Simulation summary

Within HSE06, SrCuIn3 [I4mm, #107] (remark: doubtful: it includes the strain energy of another functional's geometry) is found to have an energy of formation of -0.35 eV per atom.